DFT results

* LaAlO3 in I4/mcm: PBE0@PBE theoretical bandgap 5.94 eV; vs expt.: LaAlO3 (amorphous): band gap 5.6 eV
* Li$_{16}$TaNbP$_{8}$O in R3: DFT (PBE) (remark: doubtful: the k-points may have missed a band edge, or a crossing of bands) theoretical bandgap 1.85 eV